Crystal & System & Functional & Remark & Φ$_n$(P away from electrode) − Φ$_n$(P toward electrode) [eV] \\
\hline
wurtzite GaN (0001) film sandwiched between short-circuited SrO-terminated SrVO$_3$(001) electrodes & monodomain film of 8 cation layers, SrVO$_3$ in the cubic perovskite structure strained to match it, abrupt interfaces & PBEsol with a finer k-mesh on r2SCAN+rVV10 geometries & the same calculation in r2SCAN+rVV10 missed its lab check; an electrode reconstructed; sensitive to spin; carriers spilled into the film in r2SCAN+rVV10, so barriers and fields reflect a pinned band edge, not the interface; includes any change in the interface's bonding & 2.75 \\
shorted metal-ferroelectric-metal structure of Pca2_1 Hf$_{0.5}$Zr$_{0.5}$O$_2$(001) with Re(0001) as top and bottom electrodes & 8 cation layers, ordered alloy, hcp Re strained to match the film, abrupt interfaces, single domain, polarization referenced to cubic fluorite & PBEsol with a finer k-mesh on r2SCAN+rVV10 geometries & the same calculation in r2SCAN+rVV10 missed its lab check; the electrode is strained by up to 5.5%; includes any change in the interface's bonding & -0.86 \\